DFT results

Task: estimate the DFT-r2SCAN result for Ca2AgRh3O8 [R3m].
Answer: field gradient Vzz (Ag) -3.71 ×10²¹ V/m², field gradient's asymmetry (Ag) 0.33, field gradient Vzz (Rh) -4.87 ×10²¹ V/m² and field gradient's asymmetry (Rh) 0.12